Compound & Space group & Case & Functional & Average volume per atom [Å³/atom] \\
\hline
InSnSb & P63mc & +1.2% uniaxial strain along [0001] & PET-OMAD-S (machine-learned potential) & 29.1 \\
AlCuMg$_2$Se$_4$ & I$\bar{4}$2m, tetragonal & -3% isotropic strain within the (100) plane & r²SCAN & 23.3 \\